compound & space group & functional & ΔH$_f$ [eV/atom] \\
\hline
Y3Sb2As & P-3m1 & r²SCAN+rVV10 & -1.5 \\